Crystal; Symmetry; Case; Functional; Remark; Result
InAsS4; I-4; at 600 kelvin; r2SCAN+rVV10; -; "third-order force as a percentage of the second-order force for classical thermal displacements 24; 100 × τ_4ph⁻¹/τ_total⁻¹ for heat-carrying modes 21; wave-like tunneling share of κL in percent 8"
palmierite-type Sr3(PO4)2; -; -; DFT-r2SCAN; -; specific isochoric heat capacity cv at T = 298 K 0.504 J g⁻¹ K⁻¹
La2Rh4GaGe3; P-4m2; -; DFT-r2SCAN; -; "superconducting energy gap 0.69 meV; superconducting gap spread 43 %; London length λL 72 nm; SC coherence length (ξ) 65 nm; Sommerfeld constant γ including the electron-phonon factor (1 + λ) 27 mJ/(K² mol of formula units); electronic density of states N(EF) for both spin directions 0.63 per eV per atom"
Ca3MoO6; R-3; at 300 kelvin; DFT-r2SCAN; -; "phonon thermal conductivity 6.5 W m⁻¹ K⁻¹; lattice thermal conductivity κ_pure of isotopically pure material 6.6 W m⁻¹ K⁻¹; polycrystalline lattice thermal conductivity (100 nm grain size) 4.1 W m⁻¹ K⁻¹; phonon thermal diffusivity 2.8 mm²/s; volumetric specific heat at constant volume 2.35 MJ/(m³ K); heat-capacity-weighted anharmonic linewidth (% of frequency) 2.0"
BaGa2Se4; Cccm; hole transport; HSE06 + SOC; -; largest ratio of power factor to scattering time at 300 K with a thermopower of at least 100 μV/K in magnitude 8.6 ×10¹⁰ W/(m K² s)
SnGe3; P-4m2; -; DFT-r2SCAN; -; "Sn phonon band center 136 cm⁻¹; Ge phonon band center 179 cm⁻¹"
RbScS2; R-3m; hole transport; HSE06 + SOC; -; "maximum PF/τ at 300 K 10 ×10¹⁰ W/(m K² s); maximum PF/τ at 600 K 24 ×10¹⁰ W/(m K² s); maximum PF/τ at 900 K 37 ×10¹⁰ W/(m K² s)"
SrAs; P-62m; hole transport; r2SCAN + SOC; The undoped crystal's own electrons and holes change the coefficient by 10 μV/K or more up to 10¹⁸ per cm³ at 300 K, up to 10¹⁹ at 600 K and up to 10²⁰ at 900 K, and the second set's often at heavier doping and lower temperature too. Those values, of which some even have their sign reversed, hang on the gap, and on giving electrons and holes the same relaxation time. r2SCAN usually makes a gap too narrow. HSE06 gives these bands a gap of 0.55 eV; "maximum PF/τ at 300 K 4.1 ×10¹⁰ W/(m K² s); maximum PF/τ at 600 K 13 ×10¹⁰ W/(m K² s); maximum PF/τ at 900 K 22 ×10¹⁰ W/(m K² s)"
Ba2MgBiSb; Cmc21; -; r2SCAN+rVV10 and r2SCAN; signs depend on the cell's orientation; "piezoelectric constant e15 -0.05 C/m²; piezoelectric constant e24 -0.24 C/m²; piezoelectric constant e31 -0.02 C/m²; piezoelectric constant e32 -0.34 C/m²; piezoelectric constant e33 0.54 C/m²"
Sr2NbVO6; I4/m; -; r2SCAN+U; -; "F_vib including zero-point energy at 50 K 61 meV/atom; F_vib including zero-point energy at 100 K 59 meV/atom; F_vib including zero-point energy at 200 K 49 meV/atom; F_vib including zero-point energy at 298 K 30 meV/atom; F_vib including zero-point energy at 600 K -63 meV/atom; F_vib including zero-point energy at 1000 K -242 meV/atom"
apatite-type Pb5(PO4)3Br; -; -; DFT-r2SCAN; -; "percentage change in lattice constant a for a volume change of 1% 0.41; Δc/c (%) per 1% ΔV/V 0.18"
α-As2Te3; C2/m; As 3d5/2 core level; DFT-HSE06; -; binding energy EB (E_VBM = 0) 41.11 eV